Computed values

formula & space group & functional & rigidity modulus [GPa] & E [GPa] \\
\hline
In2TiS5 & P-1 & r²SCAN+rVV10 & 23 & 62 \\
AuS & P2$_1$/c & r²SCAN+rVV10 & 16 & 42 \\
Nd2AlO3 & Immm & PBEsol & 88 & 221 \\
AgMg$_2$ScSe$_4$ & Cmmm & r²SCAN+rVV10 & 35 & 90 \\
V$_2$CoNi$_4$ & C2/m & r²SCAN & 96 & 253 \\
Be$_6$SnTe$_8$ & P$\bar{4}$2m & r²SCAN+rVV10 & 33 & 82 \\
orthorhombic LuMnO$_3$ & - & r²SCAN+U & 77 & 203 \\
Ba$_{16}$Ga$_8$TaNb$_7$O$_{48}$ & I4mm & r²SCAN & 90 & 230 \\
LiAg$_4$Au$_4$ & I4/mmm & r²SCAN & 30 & 83 \\
AcCd$_2$Ga$_2$ & I4/mmm & r²SCAN & 45 & 110 \\
LaAcBe$_2$O$_5$ & Cc & r²SCAN & 79 & 200 \\
ScCoAl2 & Cmcm & r²SCAN & 59 & 152 \\
WFe$_2$B$_2$ & P4/mbm & r²SCAN & 174 & 430 \\
Na$_3$NbO$_4$ & P2/c & r²SCAN+rVV10 & 53 & 132 \\
Li$_5$AuTa$_2$Te$_8$ & P$\bar{4}$2m & r²SCAN & 5 & 12 \\
Ba$_6$SrNi$_2$O$_9$ & I4mm & r²SCAN+U & 35 & 92 \\
In$_3$As$_2$Te & P$\bar{3}$m1 & r²SCAN+rVV10 & 39 & 98 \\
KMn2FeO6 & Cmcm & r²SCAN+U & 35 & 90 \\
HfZrOsPdSb$_2$ & R3m & PBEsol & 65 & 171 \\
Bi4Ti3O12 & Pc & r²SCAN & 53 & 132 \\
SrCeHf2O7 & Imma & r²SCAN & 93 & 236 \\
TaTc & Pm$\bar{3}$m & r²SCAN & 142 & 364 \\
TaSbO4 & Pna21 & r²SCAN & 57 & 138 \\
Pb2FeMoO6 & C2/m & r²SCAN+U & 68 & 180 \\